With HSE12s, we obtain for ZnMoF6(11-20) (space group R-3) (7.8 Å thin film) (remark: doubtful: it includes the strain energy of another functional's geometry) a surface energy σ of 0.72 J m⁻².
With HSE06, we obtain for Cs2TlCl5(100) (space group I4mm) (19.3 Å thin film) a surface energy σ of 0.08 J m⁻².
With r2SCAN+D3(BJ)-ATM, we obtain for TiV2Si6(001) (space group C222) (6.4 Å thin film) a surface energy σ of 2.42 J m⁻².
With PBEsol, we obtain for LaTiGe(100) (space group P4/nmm) (8.2 Å thin film) a surface energy σ of 1.35 J m⁻².
With HSEsol, we obtain for ZrNb2C2(100) (space group Immm) (9.7 Å thin film) (remark: doubtful: it includes the strain energy of another functional's geometry) a surface energy σ of 3.52 J m⁻².
With SevenNet-l3i5 (machine-learned potential), we obtain for the (0001) surface of MgNi3 (space group P63/mmc) (4.1 Å film) a surface energy σ of 1.47 J m⁻².
With r2SCAN+SOC, we obtain for KAuCl2(010) (space group C2/m) (14.8 Å thin film) (remark: doubtful: it includes the strain energy of another functional's geometry) a surface energy σ of 0.12 J m⁻².
With r²SCAN, we obtain for MgHf2Pt4Zn(10-10) (space group R-3m) (5.2 Å thin film) a surface energy σ of 1.39 J m⁻².
With HSE06, we obtain for Ba2AuCuAs2(11-20) (space group P-6m2) (8.8 Å thin film) (remark: doubtful: it includes the strain energy of another functional's geometry) a surface energy σ of 0.64 J m⁻².
With LDA, we obtain for rock-salt YS(001) (space group Fm-3m) (8.2 Å thin film) a surface energy σ of 0.78 J m⁻².
Calculations on the (100) surface of USbTe (space group P4/nmm) (10.6 Å film) with r²SCAN (remark: doubtful: it includes the strain energy of another functional's geometry) yield a surface energy σ of 0.86 J m⁻².
Calculations on InAl4N2P3(11-20) (space group R3m) (5.5 Å thin film) with PBEsol yield a surface energy σ of 0.91 J m⁻².
With r²SCAN, we obtain for Mg3La4Ge(110) (space group P4/mmm) (11.1 Å thin film) a surface energy σ of 0.81 J m⁻².
Calculations on the (110) surface of TaCo2Ga (space group Fm-3m) (4.2 Å film) with HSE06 (remark: doubtful: it includes the strain energy of another functional's geometry) yield a surface energy σ of 2.50 J m⁻².
With MS1, we obtain for BaPt2Al2(100) (space group P4/nmm) (4.4 Å thin film) (remark: doubtful: it includes the strain energy of another functional's geometry) a surface energy σ of 0.85 J m⁻².
Calculations on Ir(311) (13.9 Å thin film) with r2SCAN+SOC (remark: doubtful: it includes the strain energy of another functional's geometry) yield a surface energy σ of 3.11 J m⁻².
Calculations on Ca3Y(100) (space group P4/nmm) (9.4 Å thin film) with HSE06 (remark: doubtful: it includes the strain energy of another functional's geometry) yield a surface energy σ of 0.63 J m⁻².
With HSE06, we obtain for the (010) surface of BaAuBiSe3 (space group P21/m) (8.5 Å film) (remark: doubtful: it includes the strain energy of another functional's geometry) a surface energy σ of 0.21 J m⁻².
Calculations on barytocalcite BaCaC2O6(010) (10.4 Å thin film) with r2SCAN+D3(BJ)-ATM (remark: doubtful: it includes the strain energy of another functional's geometry) yield a surface energy σ of 0.94 J m⁻².
With HSE06, we obtain for PbSnSSe(11-20) (space group R3m) (6.3 Å thin film) (remark: doubtful: the cells may differ in a second way, such as a distortion that only some of them made, so their differences needn't come from the stated change) a surface energy σ of 0.36 J m⁻².
With revTPSS, we obtain for Cs2AgAuTe2(11-20) (space group P-6m2) (9.5 Å thin film) (remark: doubtful: it includes the strain energy of another functional's geometry) a surface energy σ of 0.17 J m⁻².
With r²SCAN, we obtain for MgYZn(10-10) (space group P-62m) (6.4 Å thin film) a surface energy σ of 1.30 J m⁻².
With PBEsol, we obtain for the (110) surface of IrSnSe (space group P21/c) (8.6 Å film) a surface energy σ of 1.46 J m⁻².
With LDA, we obtain for the (100) surface of PdPtGe (space group I-4m2) (7.9 Å film) (remark: doubtful: it includes the strain energy of another functional's geometry) a surface energy σ of 1.68 J m⁻².
Calculations on the (010) surface of Rb2HOCl (space group P21/m) (6.6 Å film) with HSE06 yield a surface energy σ of 0.23 J m⁻².
Calculations on ScHfRuCo(110) (space group P4mm) (4.5 Å thin film) with HSE06 (remark: doubtful: it includes the strain energy of another functional's geometry) yield a surface energy σ of 2.22 J m⁻².
With HSE06, we obtain for Ti2NiZn5(100) (space group I4/mmm) (7.7 Å thin film) (remark: doubtful: it includes the strain energy of another functional's geometry) a surface energy σ of 1.31 J m⁻².
Calculations on Rh2InSn(100) (space group I4/mmm) (6.5 Å thin film) with WC yield a surface energy σ of 1.20 J m⁻².
With HISS, we obtain for NbMo(111) (space group Fd-3m) (11.1 Å thin film) (remark: doubtful: it includes the strain energy of another functional's geometry) a surface energy σ of 3.20 J m⁻².
Calculations on Ag2Al(001) (space group C2/c) (11.5 Å thin film) with r2SCAN+SOC (remark: doubtful: it includes the strain energy of another functional's geometry) yield a surface energy σ of 0.89 J m⁻².
Calculations on RuO3(11-20) (space group P6_322) (11.8 Å thin film) with HSE06 (remark: doubtful: it includes the strain energy of another functional's geometry) yield a surface energy σ of 0.19 J m⁻².
With PBEsol, we obtain for BaNiAuP(101) (space group P4/nmm) (3.7 Å thin film) a surface energy σ of 0.81 J m⁻².